freestanding ZrO₂ membrane with (210) faces and 5 cation layers, derived from the antipolar orthorhombic Pbca polymorph, Miller indices referred to a 10.1 × 5.3 × 5.1 Å cell, clean surface
functional: r2SCAN+rVV10
remark: not checked against measurements
distance between cation planes 1 and 2, counting from the side with the higher vacuum potential: 1.862 angstrom
distance between cation planes 2 and 3, counting from the side with the higher vacuum potential: 1.624 angstrom
distance between cation planes 3 and 4, counting from the side with the higher vacuum potential: 2.189 angstrom
distance between cation planes 4 and 5, counting from the side with the higher vacuum potential: 1.321 angstrom

unsupported 2-cation-layer (100) slab cleaved from ferroelectric o-HfO₂ (Pca21), polar axis: c, adsorbed H₂O: 2 per face, cell area: 25 Å²
functional: r2SCAN+rVV10
remark: not checked against measurements
cation sublattice layer spacing L1–L2 (L1 at the surface, both faces averaged): 2.662 angstrom

M-phase (P21/c) Hf₀.₅Zr₀.₅O₂ (1̄01) film with 8 layers of metal ions and vacuum on both sides, hafnium planes alternating with zirconium planes, each surface having 3 oxygen atom(s) per 35 Å² cell replaced with 2 fluorine atoms apiece
functional: r2SCAN+rVV10
remark: not checked against measurements
cation sublattice layer spacing L1–L2 (L1 at the surface, both faces averaged): 2.165 angstrom
cation sublattice layer spacing L2–L3 (L1 at the surface, both faces averaged): 2.013 angstrom
cation sublattice layer spacing L3–L4 (L1 at the surface, both faces averaged): 1.962 angstrom
cation sublattice layer spacing L4–L5 (L1 at the surface, both faces averaged): 1.953 angstrom